Crystal	Space group	Theory	Remark	Result
Ca2Sc3N4	R-3m	GGA-PBEsol	-	density 3.49 g/cm³; energy above competing phases 68 meV/atom; states at Fermi level 0.08 per eV per atom
TbRe$_{4}$Ge$_{2}$	Cmmm	r²SCAN	4f moments left out	magnetic moment 0.00 μB/atom
Cs$_{2}$AuH$_{2}$I	P4/mmm	r²SCAN+rVV10	-	volume 30.6 Å³/atom
ZnAl$_{2}$SiN$_{4}$	Pmc2$_{1}$	r²SCAN	-	electronic permittivity by r2SCAN 4.54